Simulation summary

r²SCAN on HSE06 geometries predicts that Tc on Zr's site in monoclinic ZrO2 (P21/c) (charge -1, spin 1, about C1 symmetry, nucleus: Zr with 7 O at 2.06 to 2.28 Å, 3.34 Å from the atom with the most spin) (remark: hardly checked against measurements for such a metal; the isotropic part is numerically unsure by about 3 MHz; the isotropic part lacks core polarization; in a test radical the isotropic part was over 25% off the all-electron value) has an a_iso(⁹¹Zr) of -4.34 MHz.
HSE06 hybrid DFT predicts that Al on Hf's site next to Sc on Hf's site in HfZrO4 (Pc) (polar orthorhombic phase, Hf and Zr in alternate (001) planes, charge -1, spin 1/2, about C1 symmetry, nucleus: Zr with 7 O at 2.02 to 2.33 Å, 2.33 Å from the atom with the most spin) (remark: this charge is never the stable one; the isotropic part is numerically unsure by about 3 MHz; the isotropic part lacks core polarization) has an a_iso(⁹¹Zr) of 5.10 MHz.